Task: estimate the transition-state theory on r²SCAN+rVV10 result for tricarbonyl(1,3-cyclohexadiene)ruthenium adsorbed on a full inhibitor layer of bis(dimethylamino)dimethylsilane (bound by SiMe2(NMe2)2 + H* → SiC4H12N* + C2H7N; 2.1 per nm²), less one molecule per cell, on amorphous SiO2 with 4.1 OH per nm² (1.45 nm² cell) (remark: not checked against measurements; one patch of a glass that a learned potential made; the reference layer relaxed to a lower form; the slab has a lower form; with estimated vibrations).
Answer: Ea(molecular desorption, 250 °C) in the Arrhenius rate law 0.60 eV, log10(ν_des / s⁻¹) for desorption of the intact molecule at 250 °C 18.1, log10(k_des/s⁻¹) for molecular desorption at 150 °C 10.9 and log10(k_des/s⁻¹) for molecular desorption at 250 °C 12.3

Task: estimate the transition-state theory on optB88-vdW//r²SCAN+rVV10 result for HfCl4 adsorbed on a full inhibitor layer of trimethoxy(propyl)silane (bound by Si(nPr)(OMe)3 → SiC5H13O2* + CH2O* + ½ H2; 2.0 per nm²) on clean W(110) surface (A = 1.48 nm² per cell) (remark: not checked against measurements; with estimated vibrations).
Answer: Ea(molecular desorption, 250 °C) in the Arrhenius rate law 1.85 eV, log10(k_des/s⁻¹) for molecular desorption at 150 °C -4.3, log10(k_des/s⁻¹) for molecular desorption at 250 °C -0.1 and log10(k_des/s⁻¹) for molecular desorption at 350 °C 2.8

Task: estimate the transition-state theory on rev-vdW-DF2//r²SCAN+rVV10 result for isopropoxodimethylaluminium adsorbed on clean TiN (100) facet (A = 1.16 nm² per cell) (remark: not checked against measurements).
Answer: Ea(molecular desorption, 250 °C) in the Arrhenius rate law 2.36 eV, log10(k_des/s⁻¹) for molecular desorption at 150 °C -7.7, log10(k_des/s⁻¹) for molecular desorption at 250 °C -2.3, log10(k_des/s⁻¹) for molecular desorption at 350 °C 1.3 and log10(k_des/s⁻¹) for molecular desorption at 450 °C 3.9

Q: What does transition-state theory on optB88-vdW//r²SCAN+rVV10 give for RuO4 adsorbed on a full inhibitor layer of methanesulfonic acid (bound by MeSO3H + NH2* → CH3SO3* + NH3; 3.4 per nm²), less one molecule per cell, on amorphous Si3N4, surface groups: 4.3 NH2/nm² + 4.3 NH/nm² (A = 1.16 nm² per cell) (remark: not checked against measurements; one patch of a glass that a learned potential made; the slab has a lower form; with estimated vibrations)?
A: The Ea(molecular desorption, 250 °C) in the Arrhenius rate law is 0.68 eV, the log10(k_des/s⁻¹) for molecular desorption at 150 °C is 7.3, the log10(k_des/s⁻¹) for molecular desorption at 250 °C is 8.9 and the log10(k_des/s⁻¹) for molecular desorption at 350 °C is 9.9.

Task: estimate the transition-state theory on r²SCAN+rVV10 result for MoCl5 adsorbed on a full inhibitor layer of CF3COOH (bound by CF3COOH → C2OF3* + O* + ½ H2; 3.9 per nm²), less one molecule per cell, on clean Mo(110) surface (A = 1.54 nm² per cell) (remark: not checked against measurements; the inhibitors move aside, over an unknown barrier; with estimated vibrations).
Answer: Ea(molecular desorption, 400 °C) in the Arrhenius rate law 2.37 eV, log10(ν_des / s⁻¹) for desorption of the intact molecule at 400 °C 18.1, log10(k_des/s⁻¹) for molecular desorption at 250 °C -4.8, log10(k_des/s⁻¹) for molecular desorption at 400 °C 0.3 and log10(k_des/s⁻¹) for molecular desorption at 550 °C 3.5

Task: estimate the transition-state theory on optB88-vdW//r²SCAN+rVV10 result for MoCl5 adsorbed on a full inhibitor layer of acetic acid (bound by AcOH → C2H3O2* + ½ H2; 7.6 per nm²) on clean Ru(0001) surface (A = 1.57 nm² per cell) (remark: not checked against measurements; each molecule is taken to wait as the bound ion; the adsorbed precursor is ionized, so this holds only at about one per cell; with estimated vibrations).
Answer: Ea(molecular desorption, 400 °C) in the Arrhenius rate law 1.41 eV, log10(k_des/s⁻¹) for molecular desorption at 250 °C 3.2, log10(k_des/s⁻¹) for molecular desorption at 400 °C 6.3 and log10(k_des/s⁻¹) for molecular desorption at 550 °C 8.2

Q: What does transition-state theory on optB88-vdW//r²SCAN+rVV10 give for CF3C2H4SH adsorbed on amorphous Al2O3 surface bearing 7.2 OH groups per nm² (A = 1.11 nm² per cell) (remark: not checked against measurements; one patch of a glass that a learned potential made; the slab has a lower form)?
A: The Ea(molecular desorption, 250 °C) in the Arrhenius rate law is 0.94 eV, the log10(k_des/s⁻¹) for molecular desorption at 150 °C is 6.8, the log10(k_des/s⁻¹) for molecular desorption at 250 °C is 9.0, the log10(k_des/s⁻¹) for molecular desorption at 350 °C is 10.4 and the log10(k_des/s⁻¹) for molecular desorption at 450 °C is 11.4.

Task: estimate the transition-state theory on optB88-vdW//r²SCAN+rVV10 result for (cyclopentadienyl)trimethoxohafnium adsorbed on a full inhibitor layer of bis(dimethylamino)dimethylsilane (bound by SiMe2(NMe2)2 + H* → SiC4H12N* + C2H7N; 1.7 per nm²) on amorphous HfO2 with 6.7 OH per nm² (1.19 nm² cell) (remark: not checked against measurements; one patch of a glass that a learned potential made; with estimated vibrations).
Answer: Ea(molecular desorption, 250 °C) in the Arrhenius rate law 0.91 eV, log10(k_des/s⁻¹) for molecular desorption at 150 °C 7.5, log10(k_des/s⁻¹) for molecular desorption at 250 °C 9.6 and log10(k_des/s⁻¹) for molecular desorption at 350 °C 11.0